DFT results

When ScRhGaAl4 [P4/mmm] is calculated with MS-B86bl, the density of states within about 0.4 eV of the Fermi level is 0.284 states/eV per atom.